Computed values

Crystal	System	Functional	Remark	Oxygen-17 quadrupolar coupling C_Q [MHz]	Asymmetry parameter η of the electric field gradient tensor
amorphous InGaZnO4 with a low mass density of 5.24 g cm⁻³	O atom (neighbours Zn at 1.94 Å (which has 4 O), Zn at 1.96 Å (4 O), In at 2.00 Å (4 O); 3.72 Å from the defect) at an O vacancy (charge 0; the missing O was bonded to 1 In, 1 Ga and 1 Zn; nearest metals Zn at 1.7 Å, In at 1.7 Å, Ga at 2.8 Å, In at 3.1 Å and Ga at 3.3 Å)	r2SCAN	such values missed their lab check; a learned potential made the glass	-4.36	0.80